Calculated properties

We ran r2SCAN on Ga4Ru2CoFe [I4mm] (remark: doubtful) and found that its volume is 12.9 Å³ per atom.